formula & space group & functional & result \\
\hline
NaLiBr2 & I-42d, #122 & r2SCAN+rVV10 & basal-plane hole effective mass 3.3 m_0; effective mass of holes in the c direction 2.7 m_0 \\
SrCuInS3 & Cmcm, #63 & r²SCAN & m*_h,a 1.0 m_0; effective mass of holes in the c direction 3.2 m_0; hole effective mass along the b axis 25 m_0 \\
CsGaHfCl6 & P-31c, #163 & r2SCAN+rVV10 & basal-plane hole effective mass 9.5 m_0 \\
Tl2ZrBr2Cl4 & C2/m, #12 & r2SCAN+rVV10 & hole effective mass along the b axis 1.2 m_0; valence-band hole effective mass at an angle of 6° to the reciprocal axis a* 1.6 m_0; hole effective mass at 6° from the c axis 2.8 m_0 \\
LiAg2LaCl6 & R3, #146 & r2SCAN+rVV10 & basal-plane hole effective mass 3.0 m_0; effective mass of holes in the c direction 1.8 m_0 \\
C10H12AgN3O6 & P-1 & r2SCAN+rVV10 & effective hole mass along a direction 2 degrees from the crystallographic b axis 15 m_0; valence-band hole effective mass at an angle of 10° to the reciprocal axis a* 40 m_0 \\
Li2ThBr6 & P-31m, #162 & r2SCAN+rVV10 & basal-plane hole effective mass 6.1 m_0; effective mass of holes in the c direction 1.3 m_0 \\
CsFe2Cl6 & C2, #5 & r2SCAN+U+rVV10 & effective mass of holes in the c direction 6.6 m_0 \\
Rb2PtCl2F4 & I4/mmm & r²SCAN & basal-plane hole effective mass 3.8 m_0; effective mass of holes in the c direction 2.3 m_0 \\
Rb2F3 & Cmc21, #36 & r²SCAN & hole effective mass along the b axis 2.9 m_0 \\
CeAl2PuO6 & C2 & r2SCAN+U & valence-band hole effective mass at an angle of 3° to the reciprocal axis a* 2.1 m_0; hole effective mass along the b axis 6.9 m_0; hole effective mass at 3° from the c axis 7.2 m_0 \\
Tl2Pt5S6 & P21/c, #14 & r²SCAN & hole effective mass m_h* at 16° from [100] 0.84 m_0; hole effective mass along the b axis 1.7 m_0; m_h* (16° from c*) 2.4 m_0 \\
Sr-hardystonite (Sr2ZnSi2O7) & - & r²SCAN & basal-plane hole effective mass 3.6 m_0; effective mass of holes in the c direction 1.9 m_0 \\
NaPb2BiSe4 & P2/m, #10 & r2SCAN+rVV10 & valence-band hole effective mass at an angle of 15° to the reciprocal axis a* 0.43 m_0; hole effective mass along the b axis 1.1 m_0; hole effective mass at 15° from the c axis 1.3 m_0 \\
Bi2ZrS5 & Cmcm, #63 & r2SCAN+rVV10 & m*_h,a 0.38 m_0; effective mass of holes in the c direction 0.66 m_0; hole effective mass along the b axis 4.0 m_0 \\
Tl2Ce2NpS6 & C2/m & r2SCAN+rVV10 & hole effective mass along the b axis 18 m_0; m*_h,a 21 m_0 \\
C10H10Cl2 & P21, #4 & r2SCAN+rVV10 & m*_h,a 3.1 m_0; hole effective mass along the b axis 3.3 m_0 \\
BaPtPuO6 & P-31c & r²SCAN & basal-plane hole effective mass 7.4 m_0; effective mass of holes in the c direction 14 m_0 \\
C9H6IN & P21/c & r2SCAN+rVV10 & hole effective mass along the b axis 0.74 m_0; hole effective mass at 4° from the c axis 1.3 m_0; valence-band hole effective mass at an angle of 4° to the reciprocal axis a* 9.6 m_0 \\
RbNpN2 & C2/m & r²SCAN & m*_h,a 2.1 m_0; hole effective mass along the b axis 3.5 m_0 \\
Tl2PdF4 & I4/mmm & r²SCAN & basal-plane hole effective mass 2.5 m_0; effective mass of holes in the c direction 5.8 m_0 \\
K2Sm2PaSe6 & C2/m & r2SCAN+rVV10 & hole effective mass m_h* at 3° from [100] 41 m_0 \\
C16H12Cl2HgN4O2 & P-1 & r2SCAN+rVV10 & m*_h,a 2.1 m_0; m_h* (4° from b*) 14 m_0 \\
C14H18Cl2N6O6 & P-1, #2 & r2SCAN+rVV10 & hole effective mass along [101] 2.7 m_0; valence-band hole effective mass at an angle of 25° to the reciprocal axis a* 3.9 m_0; hole effective mass perpendicular to the ac plane 46 m_0 \\